Computed values

compound & symmetry & case & method & remark & energy of substitution [eV] \\
\hline
wurtzite MgSe & P63mc & Ag substituting for Mg, 1 in 24 & HSE06 & - & 3.7 \\
ordered Cd$_{0.5}$Zn$_{0.5}$Te & P3m1 & vanadium-for-Zn substitution, 1-in-9 replacement & r2SCAN+rVV10 & doubtful: the run may have ended in a false, metastable or unconverged electronic or spin state & 1.0 \\
YAu$_4$Zn$_3$ & R$\bar{3}$m & Zr-for-Y substitution (ZrY), 1-in-4 replacement & r2SCAN & - & 1.1 \\
Ga3AlN3P & R3m & C substituting for N, 1 in 12 & MACE-MPA-0 (machine-learned potential) & - & 2.2 \\
HfZrTi$_4$N$_6$ & P3m1 & O-for-N substitution (ON) (site 2 of 6), 1-in-24 replacement & r2SCAN & - & -1.4 \\
Ti$_2$AgCu$_3$ & P3m1 & Zn-for-Ag substitution (ZnAg), 1-in-9 replacement & optPBE-vdW & doubtful: it includes the strain energy of another functional's geometry & -0.5 \\
CaHf$_4$S$_8$ & R$\bar{3}$m & Ti-for-Hf substitution (TiHf) (site 1 of 2), 1-in-8 replacement & r2SCAN & - & 0.5 \\
TaGe2 & P3212 & Zn substituting for Ge, 1 in 18 & AM05 & doubtful: it includes the strain energy of another functional's geometry & 0.2 \\